DFT results

- AgInSnTeSe₃ in P1: PBEsol+D3(BJ) (remark: doubtful: it includes the strain energy of another functional's geometry) alloy formation enthalpy from the I-4 parent compounds AgInSnTe$_4$ and AgInSnSe$_4$ 4.914 meV per atom